Calculations on Al(N(CH3)2)3F* → Al(N(CH3)2)2F* + N(CH3)2* on the Al-terminated Al3Ti(110) surface with harmonic transition-state theory on rev-vdW-DF2 (remark: this method missed its lab check on barriers) yield a log10 of the forward rate constant in s⁻¹ (200 °C) of 8.9, a log10 of the forward rate constant in s⁻¹ (300 °C) of 9.7, a log10 of the forward rate constant in s⁻¹ (400 °C) of 10.2 and a log10 of the backward rate constant in s⁻¹ (300 °C, per site at unit coverages) of 1.0.
Calculations on cyclo[CCCH2CH2CHCHCH2CH]* + O* → cyclo[CCCH2CH2CCHCH2CH]* + OH* on Ru(0001) with harmonic transition-state theory on RPBE//rev-vdW-DF2 yield a log10 of the forward rate constant in s⁻¹ (200 °C, per site at unit coverages) of -1.2, a log10 of the forward rate constant in s⁻¹ (300 °C, per site at unit coverages) of 1.4, a log10 of the forward rate constant in s⁻¹ (400 °C, per site at unit coverages) of 3.2 and a log10 of the backward rate constant in s⁻¹ (300 °C, per site at unit coverages) of 5.6.
Calculations on MoHOCl3(ads) → MoOCl3(ads) + H(ads) on the Mo(110) surface with harmonic transition-state theory on r²SCAN+rVV10//rev-vdW-DF2 (remark: the same calculation in rev-vdW-DF2 missed its lab check on barriers; only an estimate, as no saddle converged) yield a log10 of the forward rate constant in s⁻¹ (200 °C) of 8.4, a log10 of the forward rate constant in s⁻¹ (300 °C) of 9.3, a log10 of the forward rate constant in s⁻¹ (400 °C) of 9.9 and a log10 of the backward rate constant in s⁻¹ (300 °C, per site at unit coverages) of 4.3.
With harmonic transition-state theory on r²SCAN+rVV10//rev-vdW-DF2, we obtain for SiO* dissociation to O* and Si* on the Rh(211) surface (remark: the same calculation in rev-vdW-DF2 missed its lab check on barriers; the slab's lower magnetic state isn't used) a log10 of the forward rate constant in s⁻¹ (200 °C) of -3.7, a log10 of the forward rate constant in s⁻¹ (300 °C) of -0.8, a log10 of the forward rate constant in s⁻¹ (400 °C) of 1.2, a log10 of the backward rate constant in s⁻¹ (300 °C, per site at unit coverages) of 2.2 and a log10 of the reaction probability per collision from the gas (300 °C) of 0.0.
With harmonic transition-state theory on optB88-vdW//rev-vdW-DF2, we obtain for COH* dissociation to OH* + C* on δ-Ni2Si(100) (Ni termination, b < a < c setting) (remark: the same calculation in rev-vdW-DF2 missed its lab check on barriers) a log10 of the forward rate constant in s⁻¹ (200 °C) of 1.3, a log10 of the forward rate constant in s⁻¹ (300 °C) of 3.3, a log10 of the forward rate constant in s⁻¹ (400 °C) of 4.7 and a log10 of the backward rate constant in s⁻¹ (300 °C, per site at unit coverages) of 0.3.
Calculations on SiBr2Cl2(a) → SiBrCl2(a) + Br(a) on the Si-terminated (10-12) face of NbSi2 with harmonic transition-state theory on r²SCAN+rVV10//rev-vdW-DF2 (remark: the same calculation in rev-vdW-DF2 missed its lab check on barriers) yield a log10 of the forward rate constant in s⁻¹ (200 °C) of 8.4, a log10 of the forward rate constant in s⁻¹ (300 °C) of 9.1, a log10 of the forward rate constant in s⁻¹ (400 °C) of 9.7, a log10 of the backward rate constant in s⁻¹ (300 °C, per site at unit coverages) of -3.3 and a log10 of the reaction probability per collision from the gas (300 °C) of -4.1.
With harmonic transition-state theory on optB88-vdW//rev-vdW-DF2, we obtain for CH3C(CH)O* + O* → CH3C(C)O* + OH* on Ni(111) (remark: the same calculation in rev-vdW-DF2 missed its lab check on barriers) a log10 of the forward rate constant in s⁻¹ (200 °C, per site at unit coverages) of 0.0, a log10 of the forward rate constant in s⁻¹ (300 °C, per site at unit coverages) of 2.2, a log10 of the forward rate constant in s⁻¹ (400 °C, per site at unit coverages) of 3.8 and a log10 of the backward rate constant in s⁻¹ (300 °C, per site at unit coverages) of 3.7.
With harmonic transition-state theory on r²SCAN+rVV10//rev-vdW-DF2, we obtain for the reaction P2* → 2 P* on Si-terminated CoSi2(111) (remark: the same calculation in rev-vdW-DF2 missed its lab check on barriers; the saddle has no imaginary mode on a rigid slab) a log10 of the forward rate constant in s⁻¹ (200 °C) of 7.3, a log10 of the forward rate constant in s⁻¹ (300 °C) of 8.2, a log10 of the forward rate constant in s⁻¹ (400 °C) of 8.9 and a log10 of the backward rate constant in s⁻¹ (300 °C, per site at unit coverages) of 11.4.
Calculations on the surface reaction I2* → 2 I* over the Si-terminated (10-12) plane of TaSi2 with harmonic transition-state theory on r²SCAN+rVV10//rev-vdW-DF2 (remark: the same calculation in rev-vdW-DF2 missed its lab check on barriers; the saddle is mainly another motion than the bond's breaking) yield a log10 of the forward rate constant in s⁻¹ (200 °C) of 11.5, a log10 of the forward rate constant in s⁻¹ (300 °C) of 11.6, a log10 of the forward rate constant in s⁻¹ (400 °C) of 11.7 and a log10 of the reaction probability per collision from the gas (300 °C) of 0.0.
With harmonic transition-state theory on r²SCAN+rVV10//rev-vdW-DF2, we obtain for AlH(CH3)* → Al(CH3)* + H* on Al/Sc-terminated Al3Sc(111) (remark: the same calculation in rev-vdW-DF2 missed its lab check on barriers; no saddle was found on the path) a log10 of the forward rate constant in s⁻¹ (200 °C) of 10.4, a log10 of the forward rate constant in s⁻¹ (300 °C) of 11.0, a log10 of the forward rate constant in s⁻¹ (400 °C) of 11.4 and a log10 of the backward rate constant in s⁻¹ (300 °C, per site at unit coverages) of 9.2.
Calculations on CH2CHC(ads) → CHCHC(ads) + H(ads) on Si-terminated C54-phase TiSi2(111) with harmonic transition-state theory on r²SCAN+rVV10//rev-vdW-DF2 (remark: the same calculation in rev-vdW-DF2 missed its lab check on barriers) yield a log10 of the forward rate constant in s⁻¹ (200 °C) of 4.7, a log10 of the forward rate constant in s⁻¹ (300 °C) of 6.2, a log10 of the forward rate constant in s⁻¹ (400 °C) of 7.2 and a log10 of the backward rate constant in s⁻¹ (300 °C, per site at unit coverages) of 5.2.
Calculations on adsorbed Si3H8 + adsorbed Cl → adsorbed SiH3SiH2SiH2 + adsorbed HCl on Si-terminated NiSi2(111) with harmonic transition-state theory on rev-vdW-DF2 (remark: this method missed its lab check on barriers) yield a log10 of the forward rate constant in s⁻¹ (200 °C, per site at unit coverages) of -2.0, a log10 of the forward rate constant in s⁻¹ (300 °C, per site at unit coverages) of 0.5, a log10 of the forward rate constant in s⁻¹ (400 °C, per site at unit coverages) of 2.3 and a log10 of the backward rate constant in s⁻¹ (300 °C, per site at unit coverages) of 5.5.
Calculations on the reaction CH2CCHCC* → CHCCHCC* + H* on Al/Ni-terminated NiAl(110) with harmonic transition-state theory on r²SCAN+rVV10//rev-vdW-DF2 (remark: the same calculation in rev-vdW-DF2 missed its lab check on barriers) yield a log10 of the forward rate constant in s⁻¹ (200 °C) of 3.1, a log10 of the forward rate constant in s⁻¹ (300 °C) of 4.9, a log10 of the forward rate constant in s⁻¹ (400 °C) of 6.2 and a log10 of the backward rate constant in s⁻¹ (300 °C, per site at unit coverages) of 8.5.
Calculations on the reaction Mo((CH3)3CNH)N* → Mo((CH3)3CN)N* + H* on Mo/N-terminated β-Mo2N(001) with harmonic transition-state theory on rev-vdW-DF2 (remark: this method missed its lab check on barriers) yield a log10 of the forward rate constant in s⁻¹ (200 °C) of 3.7, a log10 of the forward rate constant in s⁻¹ (300 °C) of 5.4 and a log10 of the forward rate constant in s⁻¹ (400 °C) of 6.5.
With harmonic transition-state theory on rev-vdW-DF2, we obtain for decomposition of adsorbed CCHCHCHCC to adsorbed CCHCHCHC and adsorbed atomic carbon on the Ir(111) surface (remark: this method missed its lab check on barriers) a log10 of the forward rate constant in s⁻¹ (200 °C) of 4.0, a log10 of the forward rate constant in s⁻¹ (300 °C) of 5.6, a log10 of the forward rate constant in s⁻¹ (400 °C) of 6.7 and a log10 of the backward rate constant in s⁻¹ (300 °C, per site at unit coverages) of 0.1.
Calculations on the elementary step CH3NCH* → CH3N* + CH* over silicon-terminated ZrSi2(021) indexed with c < a < b with harmonic transition-state theory on RPBE//rev-vdW-DF2 yield a log10 of the forward rate constant in s⁻¹ (200 °C) of 1.3, a log10 of the forward rate constant in s⁻¹ (300 °C) of 3.3, a log10 of the forward rate constant in s⁻¹ (400 °C) of 4.7 and a log10 of the backward rate constant in s⁻¹ (300 °C, per site at unit coverages) of -4.1.
With harmonic transition-state theory on RPBE//rev-vdW-DF2, we obtain for the elementary step SiBr2N(CH3)2* + * → SiBrN(CH3)2* + Br* on tetragonal WSi2(112) with Si termination a log10 of the forward rate constant in s⁻¹ (200 °C) of 11.7, a log10 of the forward rate constant in s⁻¹ (300 °C) of 11.9, a log10 of the forward rate constant in s⁻¹ (400 °C) of 12.0 and a log10 of the backward rate constant in s⁻¹ (300 °C, per site at unit coverages) of 7.8.
Calculations on CH2CCH dissociation into CH2 and CHC on the Si-terminated (011) surface of IrSi (lattice axes b < a < c) with harmonic transition-state theory on optB88-vdW//rev-vdW-DF2 (remark: the same calculation in rev-vdW-DF2 missed its lab check on barriers) yield a log10 of the forward rate constant in s⁻¹ (200 °C) of 0.4, a log10 of the forward rate constant in s⁻¹ (300 °C) of 2.7, a log10 of the forward rate constant in s⁻¹ (400 °C) of 4.3 and a log10 of the backward rate constant in s⁻¹ (300 °C, per site at unit coverages) of 6.1.
Calculations on the reaction Al(C2H5)(EtCp)* → Al(EtCp)* + C2H5* on Al/Co-terminated CoAl(110) with harmonic transition-state theory on r²SCAN+rVV10//rev-vdW-DF2 (remark: the same calculation in rev-vdW-DF2 missed its lab check on barriers; the program warned about an electronic state; the slab's lower magnetic state isn't used) yield a log10 of the forward rate constant in s⁻¹ (200 °C) of -1.7, a log10 of the forward rate constant in s⁻¹ (300 °C) of 0.6 and a log10 of the forward rate constant in s⁻¹ (400 °C) of 2.2.
With harmonic transition-state theory on optB88-vdW//rev-vdW-DF2, we obtain for the dissociation of adsorbed SiN into adsorbed N and Si on the Al-terminated γ-TiAl(110) surface (remark: the same calculation in rev-vdW-DF2 missed its lab check on barriers) a log10 of the forward rate constant in s⁻¹ (200 °C) of 10.0, a log10 of the forward rate constant in s⁻¹ (300 °C) of 10.5, a log10 of the forward rate constant in s⁻¹ (400 °C) of 10.9 and a log10 of the backward rate constant in s⁻¹ (300 °C, per site at unit coverages) of 9.4.
With harmonic transition-state theory on RPBE//rev-vdW-DF2, we obtain for H–P bond cleavage in adsorbed PH, leaving H* and P*, on IrAl(110) with mixed Al/Ir termination (remark: the saddle is mainly another motion than the bond's breaking) a log10 of the forward rate constant in s⁻¹ (200 °C) of 7.8, a log10 of the forward rate constant in s⁻¹ (300 °C) of 8.8, a log10 of the forward rate constant in s⁻¹ (400 °C) of 9.5 and a log10 of the backward rate constant in s⁻¹ (300 °C, per site at unit coverages) of 3.5.
Calculations on the reaction tmm* → CH2C(CH)CH2* + H* on N-terminated ε-TaN(10-11) (tmm: trimethylenemethane) with harmonic transition-state theory on optB88-vdW//rev-vdW-DF2 (remark: the same calculation in rev-vdW-DF2 missed its lab check on barriers) yield a log10 of the forward rate constant in s⁻¹ (200 °C) of 4.0, a log10 of the forward rate constant in s⁻¹ (300 °C) of 5.5, a log10 of the forward rate constant in s⁻¹ (400 °C) of 6.6 and a log10 of the backward rate constant in s⁻¹ (300 °C, per site at unit coverages) of 2.4.
Calculations on SiH3SiH dissociation into SiH3 and SiH on the Si-terminated (011) surface of PtSi (lattice axes b < a < c) with harmonic transition-state theory on rev-vdW-DF2 (remark: this method missed its lab check on barriers) yield a log10 of the forward rate constant in s⁻¹ (200 °C) of 8.1, a log10 of the forward rate constant in s⁻¹ (300 °C) of 8.9, a log10 of the forward rate constant in s⁻¹ (400 °C) of 9.5 and a log10 of the backward rate constant in s⁻¹ (300 °C, per site at unit coverages) of 4.9.
With harmonic transition-state theory on optB88-vdW//rev-vdW-DF2, we obtain for CHNH2* dissociation into NH2* and CH* on Co(0001) (remark: the same calculation in rev-vdW-DF2 missed its lab check on barriers) a log10 of the forward rate constant in s⁻¹ (200 °C) of 6.2, a log10 of the forward rate constant in s⁻¹ (300 °C) of 7.5, a log10 of the forward rate constant in s⁻¹ (400 °C) of 8.4 and a log10 of the backward rate constant in s⁻¹ (300 °C, per site at unit coverages) of 1.9.